Calculated properties

Ag3NSeO3 in R3c, nitrogen on the oxygen site (N_O), reservoirs: phases into which the host would decompose / r2SCAN with HSE06 band edges / formation energy E_f of the defect with charge +1 for a Fermi level at the top of the valence band: 3.24 eV / formation energy E_f of the defect with charge 0 for a Fermi level at the top of the valence band: 2.42 eV / formation energy E_f of the defect with charge -1 for a Fermi level at the top of the valence band: 3.56 eV